## CaPt3P in #129
r2SCAN results
room-temperature resistivity: 73 μΩ·cm

## GdCuAs2 in #129
PBEsol results
room-temperature resistivity: 24 μΩ·cm